First-principles data

* CuPdTi [P6/mmm, hexagonal], cell parameters taken from TiCuAu: r2SCAN computed band gap 0.00 eV
* ZrWCoSi2 [I-4m2]: LDA computed band gap 0.00 eV
* Ir₆MnRu [P4/mmm, tetragonal]: PBEsol computed band gap 0.00 eV
* Al₃As₈Ga₃In₂ [P3m1, trigonal], -1.6% (10-10) biaxial strain: HSE06 computed band gap 1.13 eV
* Ag₂GeS₂Se₂Sr [P1, triclinic], biaxially strained by -3% in the (010) plane, cell otherwise fixed: HSE06 computed band gap 1.15 eV
* Ba2IrC6 [Fm-3m]: LDA computed band gap 0.00 eV
* Ni₂RhW [I4/mmm, tetragonal], -0.5% (100) biaxial strain: HSE06 computed band gap 0.00 eV
* Hg3Pb2S2Te3 [Cm]: HSE06 computed band gap 1.31 eV
* In2SeS [Cm]: LDA computed band gap 0.70 eV
* Cu₃Mo [Pmmn, orthorhombic], cell parameters taken from MoNi₃: PBEsol computed band gap 0.00 eV
* carbonyl sulphide [R3m, rhombohedral]: DD-r²SCANH computed band gap 8.65 eV
* Mg₂NiO₄ [Cmmm, orthorhombic]: RS-DDH computed band gap 3.21 eV